Simulation summary

Nb<sub>8</sub>CoSi<sub>2</sub>Te<sub>8</sub> in C2 was studied in r²SCAN+rVV10 (remark: the magnetic order is undecided), where its largest atomic magnetic moment equals 1.75 μ_B, its μ_0M_s equals 0.04 T, its abs((N_↑ − N_↓)/(N_↑ + N_↓)) at E<sub>F</sub> equals 29 % and its energetic preference for ferromagnetism over the lowest-lying alternative ordering equals 3 meV per magnetic atom. Within DFT-r2SCAN, the strontium yttrium oxide Sr<sub>2</sub>Y<sub>2</sub>O<sub>5</sub> in Pnma is found to have a formation energy of -3.38 eV atom⁻¹. Within DFT-r2SCAN, a (1 1 3)-oriented surface of tantalum cobalt boride Ta<sub>3</sub>CoB<sub>3</sub> in Cmcm is found to have a surface formation energy of 3.47 J m-2. SiS<sub>2</sub> in R-3m was studied in vdW-DF-cx, where its theoretical density equals 2.79 g/cm3 and its signed distance to the hull of all other phases (positive above) equals 26 meV/atom. When SiS2 (Ibam) is measured, the density is 2020 kg/m³ (298 K). Within r²SCAN+rVV10, Pd7Hf2Ta2Se12 in C2/m (no spin) is found to have a theoretical density of 8.24 g/cm3, a cohesive energy (E<sub>coh</sub>) of 4.76 eV atom⁻¹ and a N(E<sub>F</sub>) of 0.306 per eV per atom. BaY2O4 in Fd-3m was studied in DFT-r2SCAN, where its volume per atom equals 17.6 Å³/atom. Within DFT-r2SCAN, Ba5CuC2O2 in P2/m is found to have a volume per atom of 32.5 Å³/atom. GeSb2Se5 in P21/m (no spin) was studied in r²SCAN+rVV10, where its theoretical density equals 5.21 g/cm3 and its cohesive energy (E<sub>coh</sub>) equals 3.18 eV atom⁻¹. the rubidium vanadium oxide RbVO<sub>2</sub> in Ima2 was studied in r²SCAN+U, where its net magnetization equals 0.00 Bohr magnetons per atom. Within r²SCAN+rVV10, Ag2ScSbO5 in Pnna is found to have a formation energy of -1.73 eV atom⁻¹. Within DFT-HSE06, the zinc cobalt aluminum sulfide Zn<sub>2</sub>Co<sub>3</sub>AlS<sub>8</sub> in P-43m is found to have a calculated E<sub>gap</sub> of 1.80 eV. Within r²SCANh, In<sub>5</sub>Cs<sub>7</sub>Si<sub>6</sub>O<sub>22</sub> in Pm is found to have a formation energy of -2.33 eV atom⁻¹. TaCo2As3 in Pn-3m was studied in r²SCAN+rVV10, where its largest atomic magnetic moment equals 0.79 μ_B, its μ_0M_s equals 0.00 T, its abs((N_↑ − N_↓)/(N_↑ + N_↓)) at E<sub>F</sub> equals 0.00 % and its energetic preference for ferromagnetism over the lowest-lying alternative ordering equals -11 meV per magnetic atom. Within DFT-r2SCAN, a (1 0 1)-oriented surface of Mn-Ir compound Mn<sub>2</sub>Ir in I4/mmm is found to have a surface formation energy of 2.48 J m-2. Within DFT-r2SCAN, a (10-12)-oriented surface of NiAs-type VTe is found to have a surface formation energy of 0.76 J m-2. Within DFT-r2SCAN, Y2ScO3N in R3m is found to have a shear elastic modulus of 77 GPa and a tensile modulus of 200 GPa. Within DFT-r2SCAN, the (20-23) surface of Zr2AlN in P63/mmc is found to have a surface formation energy of 1.81 J m-2. Within learned potential, on a structure that it relaxed and DFT didn't, a (1 0 1)-oriented surface of yttrium palladium germanide YPdGe in Pnma is found to have a ΔE_H* (MLFF energy and relaxation, not DFT-relaxed) of -0.46 eV, a ΔE_O* (MLFF energy and relaxation, not DFT-relaxed) of -1.43 eV and a MLIP adsorption energy of OH at the MLIP-relaxed geometry, without DFT relaxation of -1.69 eV. chalcopyrite ZnSiN<sub>2</sub> was studied in DFT-r2SCAN, where its theoretical density equals 4.93 g/cm3, its signed distance to the hull of all other phases (positive above) equals 7 meV/atom and its cohesive energy (E<sub>coh</sub>) equals 4.88 eV atom⁻¹. Within r²SCAN+U, the manganese gold fluoride MnAuF<sub>3</sub> in P2<sub>1</sub>/c (remark: the magnetic order is undecided) is found to have a largest atomic magnetic moment of 3.79 μ_B, a μ_0M_s of 0.71 T, an abs((N_↑ − N_↓)/(N_↑ + N_↓)) at E<sub>F</sub> of 31 % and an energetic preference for ferromagnetism over the lowest-lying alternative ordering of 0.0 meV per magnetic atom. the gold vanadium oxide Au<sub>3</sub>VO<sub>4</sub> in P-3m1 was studied in DD-r²SCANH with spin-orbit coupling, where its calculated E<sub>gap</sub> equals 1.60 eV. Within DFT-r2SCAN, the La-In compound La<sub>5</sub>In<sub>3</sub> in P6<sub>3</sub>/mcm (remark: the magnetic order is undecided) is found to have a net magnetization of 0.32 Bohr magnetons per atom. Within SCAN, BaCaSi in P-62m is found to have a calculated E<sub>gap</sub> of 0.00 eV. Within r²SCAN+rVV10, GeSbAsSe5 in C2 is found to have a volume per atom of 27.5 Å³/atom. Within DFT-r2SCAN, the La-Fe-Al compound LaFe<sub>4</sub>Al<sub>8</sub> in P1 is found to have a compression modulus of 105 GPa. the hafnium niobium iron antimonide Hf<sub>3</sub>Nb<sub>2</sub>Fe<sub>5</sub>Sb<sub>5</sub> in Imm2 was studied in DFT-r2SCAN (remark: with spin-orbit coupling), where its signed distance to the hull of all other phases (positive above) equals 63 meV/atom. the Ta-Rh-Zn compound Ta<sub>2</sub>RhZn in R-3m was studied in DFT-r2SCAN, where its volume per atom equals 16.0 Å³/atom. Within DFT-r2SCAN, SrInRhO4 in Pmc21 is found to have a volume per atom of 12.4 Å³/atom. the niobium bismuth antimonide Nb<sub>6</sub>BiSb in Pm-3 was studied in DFT-r2SCAN, where its mean linear thermal expansion coefficient at room temperature within the full quasi-harmonic approximation (r2SCAN) equals 7.7 ppm/K and its degree of cancellation of the positive thermal expansivity contribution by negative-γ phonon modes at room temperature (r2SCAN meta-GGA) equals 0.00 %. Within DFT-r2SCAN, TiMoC2 in R-3m is found to have a volume per atom of 10.3 Å³/atom. Within diffusion Monte Carlo on cohesion (with LDA's fixed nodes), cristobalite-type PON in I2<sub>1</sub>2<sub>1</sub>2<sub>1</sub> is found to have a cohesive energy E<sub>coh</sub> from diffusion quantum Monte Carlo of 4.91 eV atom⁻¹. Within DFT-r2SCAN, the gallium boride GaB in P-1 is found to have a theoretical density of 5.27 g/cm3, a signed distance to the hull of all other phases (positive above) of 119 meV/atom, a cohesive energy (E<sub>coh</sub>) of 4.40 eV atom⁻¹ and a N(E<sub>F</sub>) of 0.19 per eV per atom.